DFT results

Task: estimate the GFN1-xTB (tight binding) result for rock-salt SiC.
Answer: E − E(R3m) 831.5 meV/atom